Compound	System	Method	Remark	Result
an isolated pair of neutral Pd and Xe atoms	lowest electronic state found, relative to the separate atoms	scalar-relativistic LDA	not checked against measurements	interaction energy (0.8 Å apart) 685.3 eV; interaction energy (0.9 Å apart) 436.1 eV; interaction energy (1 Å apart) 275.9 eV; interaction energy (1.1 Å apart) 173.9 eV; interaction energy (1.2 Å apart) 109.9 eV; interaction energy (1.3 Å apart) 69.73 eV
single gas-phase pair of neutral Sr and Mo atoms	lowest electronic state found, relative to the separate atoms	scalar-relativistic MP2	not checked against measurements; less sure, as one determinant describes the pair poorly	interaction energy (2 Å apart) 3.042 eV; interaction energy (2.2 Å apart) 2.013 eV; interaction energy (2.4 Å apart) 1.342 eV
single gas-phase pair of neutral Mn and Zn atoms	lowest electronic state found, relative to the separate atoms	scalar-relativistic Hartree-Fock	not checked against measurements	interaction energy (1.2 Å apart) 42.97 eV; interaction energy (1.3 Å apart) 29.04 eV; interaction energy (1.4 Å apart) 20.17 eV; interaction energy (1.5 Å apart) 14.31 eV; interaction energy (1.6 Å apart) 10.32 eV; interaction energy (1.8 Å apart) 5.561 eV
single gas-phase pair of neutral Be and O atoms	lowest electronic state found, relative to the separate atoms	scalar-relativistic r2SCAN	not checked against measurements	interaction energy (0.05 Å apart) 6743.2 eV; interaction energy (0.07 Å apart) 4335.7 eV; interaction energy (0.1 Å apart) 2626.1 eV; interaction energy (0.125 Å apart) 1869.8 eV; interaction energy (0.15 Å apart) 1385.8 eV; interaction energy (0.2 Å apart) 817.5 eV
single gas-phase pair of neutral Cl and Co atoms	lowest electronic state found, relative to the separate atoms	scalar-relativistic Hartree-Fock	not checked against measurements	interaction energy (1.1 Å apart) 42.85 eV; interaction energy (1.2 Å apart) 28.64 eV; interaction energy (1.3 Å apart) 18.75 eV; interaction energy (1.4 Å apart) 11.96 eV; interaction energy (1.5 Å apart) 7.024 eV; interaction energy (1.6 Å apart) 3.444 eV
single gas-phase pair of neutral Y and Te atoms	lowest electronic state found, relative to the separate atoms	scalar-relativistic PBE0	not checked against measurements	interaction energy (2.4 Å apart) -3.637 eV
single gas-phase pair of neutral P and Cr atoms	lowest electronic state found, relative to the separate atoms	scalar-relativistic Hartree-Fock	not checked against measurements	interaction energy (0.2 Å apart) 6991.3 eV; interaction energy (0.25 Å apart) 4481.3 eV; interaction energy (0.3 Å apart) 2971.9 eV; interaction energy (0.35 Å apart) 2014.9 eV; interaction energy (0.4 Å apart) 1416.0 eV; interaction energy (0.45 Å apart) 1030.0 eV
single gas-phase pair of neutral Cu and Cd atoms	lowest electronic state found, relative to the separate atoms	scalar-relativistic PBE0	not checked against measurements	interaction energy (0.3 Å apart) 8708.7 eV; interaction energy (0.35 Å apart) 5846.9 eV; interaction energy (0.4 Å apart) 4068.5 eV; interaction energy (0.45 Å apart) 2935.9 eV; interaction energy (0.5 Å apart) 2111.7 eV; interaction energy (0.6 Å apart) 1109.2 eV
single gas-phase pair of neutral Ge and Pb atoms	lowest electronic state found, relative to the separate atoms	scalar-relativistic LDA	not checked against measurements; lacks spin-orbit coupling, which matters here	interaction energy (1.8 Å apart) 2.733 eV; interaction energy (2 Å apart) -0.902 eV; interaction energy (2.2 Å apart) -2.546 eV; interaction energy (2.4 Å apart) -3.133 eV
single gas-phase pair of neutral Be and Tc atoms	lowest electronic state found, relative to the separate atoms	scalar-relativistic LDA	not checked against measurements	interaction energy (0.8 Å apart) 77.89 eV; interaction energy (0.9 Å apart) 46.24 eV; interaction energy (1 Å apart) 27.38 eV; interaction energy (1.1 Å apart) 16.35 eV; interaction energy (1.2 Å apart) 9.252 eV; interaction energy (1.3 Å apart) 5.011 eV
an isolated pair of neutral Rb and Sr atoms	lowest electronic state found, relative to the separate atoms	scalar-relativistic ωB97M-V	not checked against measurements	interaction energy (0.3 Å apart) 8916.0 eV; interaction energy (0.35 Å apart) 5986.3 eV; interaction energy (0.4 Å apart) 4161.5 eV; interaction energy (0.45 Å apart) 3024.1 eV; interaction energy (0.5 Å apart) 2234.8 eV; interaction energy (0.6 Å apart) 1202.8 eV
single gas-phase pair of neutral Cs and Os atoms	lowest electronic state found, relative to the separate atoms	scalar-relativistic ωB97M-V	not checked against measurements	interaction energy (0.4 Å apart) 8793.6 eV; interaction energy (0.45 Å apart) 6109.6 eV; interaction energy (0.5 Å apart) 4399.5 eV; interaction energy (0.6 Å apart) 2444.0 eV; interaction energy (0.7 Å apart) 1411.0 eV; interaction energy (0.8 Å apart) 841.1 eV
single gas-phase pair of neutral Na and K atoms	lowest electronic state found, relative to the separate atoms	scalar-relativistic ωB97M-V	not checked against measurements	interaction energy (0.9 Å apart) 85.10 eV; interaction energy (1 Å apart) 60.62 eV; interaction energy (1.1 Å apart) 43.27 eV; interaction energy (1.2 Å apart) 30.39 eV; interaction energy (1.3 Å apart) 21.03 eV; interaction energy (1.4 Å apart) 14.45 eV
single gas-phase pair of neutral Li and Ta atoms	lowest electronic state found, relative to the separate atoms	scalar-relativistic PBE0	not checked against measurements	interaction energy (0.4 Å apart) 687.9 eV; interaction energy (0.45 Å apart) 493.5 eV; interaction energy (0.5 Å apart) 360.6 eV; interaction energy (0.6 Å apart) 203.3 eV
single gas-phase pair of neutral Li and Ne atoms	lowest electronic state found, relative to the separate atoms	scalar-relativistic LDA	not checked against measurements	interaction energy (0.6 Å apart) 69.62 eV; interaction energy (0.7 Å apart) 42.65 eV; interaction energy (0.8 Å apart) 25.53 eV; interaction energy (0.9 Å apart) 15.14 eV; interaction energy (1 Å apart) 8.923 eV; interaction energy (1.1 Å apart) 5.237 eV
single gas-phase pair of neutral Se and In atoms	lowest electronic state found, relative to the separate atoms	scalar-relativistic MP2	not checked against measurements	interaction energy (1.6 Å apart) 11.31 eV; interaction energy (1.8 Å apart) 2.564 eV; interaction energy (2 Å apart) -1.210 eV; interaction energy (2.2 Å apart) -2.584 eV
single gas-phase pair of neutral Ti and Kr atoms	lowest electronic state found, relative to the separate atoms	scalar-relativistic Hartree-Fock	not checked against measurements	interaction energy (0.25 Å apart) 8485.8 eV; interaction energy (0.3 Å apart) 5560.0 eV; interaction energy (0.35 Å apart) 3868.3 eV; interaction energy (0.4 Å apart) 2675.6 eV; interaction energy (0.45 Å apart) 1880.6 eV; interaction energy (0.5 Å apart) 1365.9 eV
single gas-phase pair of neutral Cu and Nb atoms	lowest electronic state found, relative to the separate atoms	scalar-relativistic r2SCAN	not checked against measurements	interaction energy (2.2 Å apart) -1.712 eV
single gas-phase pair of neutral Ne and Ir atoms	lowest electronic state found, relative to the separate atoms	scalar-relativistic LDA	not checked against measurements; lacks spin-orbit coupling, which matters here	interaction energy (0.9 Å apart) 130.0 eV; interaction energy (1 Å apart) 80.86 eV; interaction energy (1.1 Å apart) 49.95 eV; interaction energy (1.2 Å apart) 30.55 eV; interaction energy (1.3 Å apart) 18.56 eV; interaction energy (1.4 Å apart) 11.30 eV
single gas-phase pair of neutral C and Al atoms	lowest electronic state found, relative to the separate atoms	scalar-relativistic ωB97M-V	not checked against measurements	interaction energy (0.07 Å apart) 10152.0 eV; interaction energy (0.1 Å apart) 6035.9 eV; interaction energy (0.125 Å apart) 4239.5 eV; interaction energy (0.15 Å apart) 3129.1 eV; interaction energy (0.2 Å apart) 1899.7 eV; interaction energy (0.25 Å apart) 1259.3 eV
single gas-phase pair of neutral Cr and Mn atoms	lowest electronic state found, relative to the separate atoms	scalar-relativistic MP2	not checked against measurements	interaction energy (0.25 Å apart) 6758.7 eV; interaction energy (0.3 Å apart) 4320.5 eV; interaction energy (0.35 Å apart) 2905.2 eV; interaction energy (0.4 Å apart) 2049.2 eV; interaction energy (0.45 Å apart) 1494.0 eV; interaction energy (0.5 Å apart) 1062.0 eV
single gas-phase pair of neutral Tc and In atoms	lowest electronic state found, relative to the separate atoms	scalar-relativistic r2SCAN	not checked against measurements	interaction energy (0.8 Å apart) 588.0 eV; interaction energy (0.9 Å apart) 359.4 eV; interaction energy (1 Å apart) 229.3 eV
single gas-phase pair of neutral Ti and Ge atoms	lowest electronic state found, relative to the separate atoms	scalar-relativistic MP2	not checked against measurements	interaction energy (0.25 Å apart) 7673.5 eV; interaction energy (0.3 Å apart) 4975.7 eV; interaction energy (0.35 Å apart) 3414.9 eV; interaction energy (0.4 Å apart) 2442.2 eV; interaction energy (0.45 Å apart) 1713.5 eV; interaction energy (0.5 Å apart) 1215.6 eV
single gas-phase pair of neutral C and Ge atoms	lowest electronic state found, relative to the separate atoms	scalar-relativistic CCSD(T)	not checked against measurements	interaction energy (1.5 Å apart) -1.929 eV
single gas-phase pair of neutral K and W atoms	lowest electronic state found, relative to the separate atoms	scalar-relativistic LDA	not checked against measurements; lacks spin-orbit coupling, which matters here	interaction energy (1.6 Å apart) 10.48 eV; interaction energy (1.8 Å apart) 4.263 eV; interaction energy (2 Å apart) 1.442 eV; interaction energy (2.2 Å apart) 0.030 eV; interaction energy (2.4 Å apart) -0.785 eV; interaction energy (2.6 Å apart) -1.271 eV
single gas-phase pair of neutral Sr and Y atoms	lowest electronic state found, relative to the separate atoms	scalar-relativistic PBE0	not checked against measurements	interaction energy (1.3 Å apart) 65.59 eV; interaction energy (1.4 Å apart) 45.48 eV; interaction energy (1.5 Å apart) 31.62 eV; interaction energy (1.6 Å apart) 22.00 eV; interaction energy (1.8 Å apart) 10.72 eV; interaction energy (2 Å apart) 5.376 eV
single gas-phase pair of neutral Ne and Al atoms	lowest electronic state found, relative to the separate atoms	scalar-relativistic PBE0	not checked against measurements	interaction energy (0.9 Å apart) 51.85 eV; interaction energy (1 Å apart) 30.92 eV; interaction energy (1.1 Å apart) 18.80 eV; interaction energy (1.2 Å apart) 11.71 eV; interaction energy (1.3 Å apart) 7.523 eV; interaction energy (1.4 Å apart) 4.997 eV
single gas-phase pair of neutral Si and I atoms	lowest electronic state found, relative to the separate atoms	scalar-relativistic CCSD(T)	not checked against measurements	interaction energy (0.45 Å apart) 1859.8 eV; interaction energy (0.5 Å apart) 1388.7 eV; interaction energy (0.6 Å apart) 830.5 eV; interaction energy (0.7 Å apart) 507.2 eV; interaction energy (0.8 Å apart) 313.3 eV; interaction energy (0.9 Å apart) 200.9 eV
single gas-phase pair of neutral B and Te atoms	lowest electronic state found, relative to the separate atoms	scalar-relativistic PBE0	not checked against measurements	interaction energy (0.15 Å apart) 8595.6 eV; interaction energy (0.2 Å apart) 5048.3 eV; interaction energy (0.25 Å apart) 3163.9 eV; interaction energy (0.3 Å apart) 2083.4 eV; interaction energy (0.35 Å apart) 1441.7 eV; interaction energy (0.4 Å apart) 1041.0 eV
an isolated pair of neutral Ga atoms	lowest electronic state found, relative to the separate atoms	scalar-relativistic CCSD(T)	not checked against measurements	interaction energy (2.2 Å apart) -1.018 eV
single gas-phase pair of neutral H and Cl atoms	lowest electronic state found, relative to the separate atoms	scalar-relativistic LDA	not checked against measurements	interaction energy (0.05 Å apart) 3523.5 eV; interaction energy (0.07 Å apart) 2260.0 eV; interaction energy (0.1 Å apart) 1353.7 eV; interaction energy (0.125 Å apart) 954.9 eV; interaction energy (0.15 Å apart) 706.0 eV; interaction energy (0.2 Å apart) 427.4 eV
an isolated pair of neutral Br and Tl atoms	lowest electronic state found, relative to the separate atoms	scalar-relativistic PBE0	not checked against measurements; lacks spin-orbit coupling, which matters here	interaction energy (1.8 Å apart) 5.369 eV; interaction energy (2 Å apart) -0.173 eV; interaction energy (2.2 Å apart) -2.697 eV